* amorphous oxide of In and Ga in the atomic ratio 2:1, In atom (bonded to 5 O at 2.00 to 2.39 Å), quenched structure 4, no defects: r²SCAN with semicore states (remark: such values missed their lab check, which had only other elements; a learned potential made the glass) quadrupole coupling C_Q of ¹¹⁵In 338 MHz
* amorphous In-Zn oxide (In:Zn = 5:1), In atom (bonded to 6 O; 2.99 Å from the defect) at interstitial H (charge -1; as a hydroxyl; nearest metals Zn at 2.5 Å, In at 2.6 Å, In at 2.9 Å, In at 2.9 Å and In at 3.0 Å): r2SCAN meta-GGA (remark: such values missed their lab check, which had only other elements; a learned potential made the glass; it may ionize in a larger cell; metals trap two of the electrons, and in HSE06 such forms are almost never as stable as charge +1) quadrupole coupling C_Q of ¹¹⁵In -234 MHz, field-gradient asymmetry η 0.85